Calculations on Ga2 La1 Pt2 Y1 (P-3m1) with r2SCAN (remark: metallic, and in good metals electrons carry most of the heat) yield a bulk over shear modulus of 3.53, a longitudinal sound speed of 3.75 km/s, a transverse sound speed of 1.70 km/s, a mean sound speed of 1.92 km/s, a Debye temperature of 206 K and a minimum lattice thermal conductivity of 0.52 W/(m K).
Calculations on B1 Ni1 Ta1 (Pnma) with r2SCAN yield a mean Bader basin volume (Ta) of 12.1 Å³, a mean Bader basin volume (Ni) of 10.7 Å³ and a mean Bader basin volume (B) of 9.8 Å³.
Calculations on Ac2 Fe1 In1 O6 (C2/m) with r²SCAN+U yield an electron mass (at 18° from the normal to the ab plane) of 12 m_e, an electron mass (along b) of 24 m_e and an electron mass (at 18° from a) of 47 m_e.
Calculations on Ag1 Br4 Ir1 (C2/m) with r²SCAN+rVV10 yield a nearest neighbours (Ir–Br) of 2.50 Å and a nearest neighbours (Ag–Br) of 2.82 Å.